With r2SCAN+rVV10, we obtain for a single layer of Al₂Te₃ adopting an α-In₂Se₃-type lattice (uniform ferroelectric switching at fixed lattice constants, starting fourfold metal down, sixfold metal up, s = path length over every atom) (remark: not checked against measurements) a ΔE at s = 2.07 Å of 126.7 meV per 5-atom cell, a ΔE at s = 2.32 Å of 137.3 meV per 5-atom cell and a ΔE at s = 2.61 Å of 141.9 meV per 5-atom cell.